Within anisotropic Eliashberg theory in r2SCAN, BeNb5Zn2 (I4/mcm, tetragonal) (spin-orbit: if heavy) is found to have an anisotropic Eliashberg T_c (r2SCAN, with any spin-orbit correction) of 3.9 K.

ordered Ag4Br0.5Cl0.5 (Amm2, orthorhombic) was studied in DFT-r2SCAN, where its volume equals 20.8 Å^3/atom.

Within DFT-r2SCAN, B7BeDy2Mn2 (Pmc2_1, orthorhombic) is found to have a G-modulus of 182 GPa and a modulus of elasticity in tension of 409 GPa.

Bi2MoO6 (Pca2_1, orthorhombic) was studied in r2SCAN+U, at 0 K, by one route, where its P_s equals 82.0 μC/cm2.

Within DFT-r2SCAN, Hf5MoN6 (C2/m, monoclinic) is found to have a G-modulus of 148 GPa and a modulus of elasticity in tension of 379 GPa.

CLa8N6 (Fm-3m, cubic) was studied in a learned potential, Reuss's bound at 300 K, on a structure that the potential relaxed and DFT didn't, where its K_R (300 K, MLIP) equals 101.4 GPa.

Within r2SCANh, zinc tantalate (P4_2/mnm, tetragonal) is found to have a magnetization M of 0.00 Bohr magnetons per atom.

ordered CuAlTe1.5Se0.5 (C2, monoclinic) was studied in DD-r2SCANH with spin-orbit coupling, where its DD-r²SCANH E_g(min. direct) − E_g(fundamental) equals 0.00 eV.

Within DFT-r2SCAN, GaLuO3 (P6_3cm, hexagonal) is found to have a crystal density of 8.24 g/cm³, a decomposition energy ΔE_d (compound minus competing phases) of 12 meV atom⁻¹ and a cohesive energy (E_coh) of 6.13 eV/atom. Measurements on GaLuO3 (phase not stated) find a density of 8.8 g/cm³.

CoMnSi4 (I4_1/acd, tetragonal) was studied in Meep, on r2SCAN with the gap of HSE06, where its wire-grid polarizer extinction ratio at 365 nm equals 51.7 dB and its transmission of the wire grid at 365 nm equals 59 %.

HoLiSe2 (R-3m, rhombohedral) was studied in r2SCAN+rVV10 (remark: 4f moments left out), where its magnetization M equals 0.00 Bohr magnetons per atom.

Within DFT-r2SCAN, a (201)-oriented AlCaIr surface (Pnma, orthorhombic) is found to have a work function φ of 3.19 eV.

LaGaN2 (Cmcm) was studied in DFT-r2SCAN, where its volume equals 14.0 Å^3/atom.

Within phonons alone in r2SCAN, at 300 K, Ge4Si3Ti9 (I-42m, tetragonal) (spin-orbit: if heavy) is found to have a phonon-limited electrical resistivity at room temperature (r2SCAN, including any spin-orbit correction) of 61.66 uOhm cm and an electron MFP at room temperature (r²SCAN, incl. SOC correction if any) of 5.5 nm.

WO3 (P21/c) was studied in HSEsol, where its calculated lowest direct bandgap equals 3.16 eV, its crystal density equals 7.01 g/cm³ and its decomposition energy ΔE_d (compound minus competing phases) equals 6 meV atom⁻¹. When WO3 (monoclinic, P21/c) is measured, the band gap is 2.8 eV. When WO3 (triclinic, P-1) is measured, the density is 7.16 g/cm³.

Within strained cells' levels (r2SCAN, without spin-orbit coupling), As2Se3 (C2/m) is found to have a hole deformation potential of 2.3 eV.

Within DFT-r2SCAN, Al3Hf2 (Fdd2, orthorhombic) is found to have an incompressibility of 122 GPa.

CdTi2O5 (Cmcm) was studied in DFT-r2SCAN, where its volume equals 12.4 Å^3/atom.

Within PBEsol+U, Mn5Ti3GeO18 (Cm) (remark: without LO-TO splitting) is found to have a top zone-centre optical mode of 793 cm-1.

Within DFT-r2SCAN, a (10-10)-oriented C14 Laves phase Ru2Zr surface is found to have a work function φ of 3.83 eV.

Within DFT-HSE06, FO7V3 (Pmmn, orthorhombic) is found to have a volume of 12.8 Å^3/atom.

a (211)-oriented ordered CaIn0.5Ga0.5 surface (Fm-3m, cubic) was studied in DFT-PBEsol, where its work function φ equals 3.23 eV.

Within derived from AMSET without the carriers' screening of phonons (r2SCAN's bands fitted to HSE06's, with spin-orbit coupling), and from the phonons' Boltzmann equation (r2SCAN+rVV10), CuSbTeSe (Pnma) (temperature: 300) is found to have a peak n-type ZT at 600 K with the lattice thermal conductivity scaled from 300 K of 1.13.

Within DD-r2SCANH, lithium aluminate (I-42d, tetragonal) is found to have a calculated E_g of 9.27 eV.